First-principles data

| compound | case | functional | β [deg] | cell volume divided by the number of cation sites [Å3] |
|---|---|---|---|---|
| Al,Gd-codoped m-HfO2 (P21/c), 6.25% Al and 6.25% Gd per cation site, compensating V_O on 3.12% of O sites | fully relaxed, single Hf28Al2Gd2O62 SQS | r2SCAN+rVV10 | 99.3 | 34.50 |